Task: estimate the r2SCAN on r2SCAN+rVV10 geometries result for a C atom (in C2F3O2; bonded to 2 O and C) of the adsorbed product of the step OH* + CF3COOH → O2CCF3* + H2O on α-cristobalite SiO<sub>2</sub> (101) with silanol number α<sub>OH</sub> = 4.9 nm⁻² (single silanols) (surface coverage 0.61 nm⁻²) (remark: the product may have lower forms; less sure, as electrons probably drifted into a level that the hole pulls down).
Answer: Bader charge of C (with the core hole, counting its charge) 0.60 e and adsorbate's gain of Bader electrons with the core hole (which overstates the charge transfer) 0.17